With r²SCAN, we obtain for hexagonal MnNiSi (at 3 GPa) (remark: doubtful) a volume of 11.7 Å³/atom. With r²SCAN, we obtain for BaAg2SiO3Se in Cmm2, no. 35 (-1% biaxial strain in the (100) plane) a volume of 17.7 Å³/atom. With r²SCAN, we obtain for Ga2As2Se3Te3 in P2/m, no. 10 (-1% uniaxial strain along [010]) a volume of 26.0 Å³/atom. Calculations on Pb3CdS4 in P-43m with GGA-PBEsol yield a volume of 32.2 Å³/atom. Calculations on Zr3Ge4 in Cmcm (+2% biaxial strain in the (100) plane) with GGA-PBEsol yield a volume of 18.7 Å³/atom. With r2SCAN-L, we obtain for BaCa3O4 in Cmmm, no. 65 (at 4.5 GPa) a volume of 15.0 Å³/atom. With MACE-MPA-0 (machine-learned potential), we obtain for FeIr3 in P63/mmc (remark: not the ground state) a volume of 13.9 Å³/atom. Calculations on Y2CI2 in P-3m1 with vdW-DF-cx yield a volume of 26.4 Å³/atom.